monoclinic HfO2 (P21/c), interstitial Au, net spin 0 μB at charge +3 and 1 μB at charge +2; HSE (remark: one charge is never the lowest (negative U); such barriers missed their lab check, and real ones can be far lower); electron capture barrier Eb (classical, CCD, initial charge state q = +3) 0.82 eV; ΔEb for e⁻ capture (Marcus), initial charge state +3 0.89 eV